Computed values

Task: estimate the RPBE on r²SCAN geometries result for one impact of a neutral 25 eV He atom on clean (100) surface of tungsten (incident along the normal, on a line that passes 1.29 Å from W at the top and 1.64 Å from W at the top, slab at 0 K, at the moment of the greatest force on the projectile) (remark: not checked against measurements; one trajectory, not a mean).
Answer: system potential energy measured from that of the unperturbed target and the free projectile 18.58 eV

Task: estimate the PBEsol on r²SCAN geometries result for one impact of a neutral 50 eV Ar atom on Si(100)-(2×1):Cl with one Cl per dimer Si atom (incident along the normal, on a line that passes 1.91 Å from Si 1.2 Å below the top and 0.14 Å from Si 2.5 Å below the top, slab at 0 K, at the moment of the greatest force on the projectile) (remark: not checked against measurements; one trajectory, not a mean).
Answer: system potential energy measured from that of the unperturbed target and the free projectile 23.48 eV